- gaseous GeH3(CF3), name: (trifluoromethyl)germane: ωB97M-V//ωB97X-D3(BJ) (remark: not checked against measurements) vertical ionization energy 11.84 eV, adiabatic ionization energy 10.44 eV